compound  case  functional  remark  result
amorphous SiO2 with 4.1 OH per nm²  reaction [CH3O3S]* + MoO2Cl2 → Cl* + [CH3O3S]MoO2Cl at a full inhibitor layer of methanesulfonic acid (bound by MeSO3H + OH* → CH3SO3* + H2O; 3.4 per nm²), 1.45 nm² cell  HSE06-D3(BJ)//r²SCAN+rVV10  not checked against measurements; an unconfirmed saddle; one patch of a glass that a learned potential made; the slab has a lower form  transition-state energy (relative to the separated reactants) 0.91 eV; activation barrier (from the adsorbed state) 1.62 eV
clean Ru(0001)  reaction Ru(tmm)(CO)3 → Ru(tmm)(CO)2* + CO* (Ru(tmm)(CO)3 = tricarbonyl(trimethylenemethane)ruthenium) at a full inhibitor layer of ethanethiol (bound by EtSH → C2H5S* + ½ H2; 6.3 per nm²), less one molecule per cell,, slab cell with a surface area of 1.57 nm²  r²SCAN+rVV10  not checked against measurements; the inhibitors move aside, over an unknown barrier; the top may be a constrained point on the way into the layer  transition-state energy (relative to the separated reactants) 1.29 eV; shift of the transition-state energy by the inhibitor (inhibited less uninhibited surface, each at its best site) 5.23 eV